We ran HSE06 on O on N's site next to a vacancy of Al in wurtzite AlN [P63mc] (charge 0, spin 1, about Cs symmetry, nucleus: Al with 4 N at 1.83 to 1.92 Å, 4.54 Å from the atom with the most spin) (remark: the isotropic part lacks core polarization) and found that its ²⁷Al Fermi contact coupling A$_{iso}$ is -4.47 MHz and its ²⁷Al dipolar hyperfine coupling b (A$_∥$ = a$_{iso}$ + 2b) is 0.45 MHz.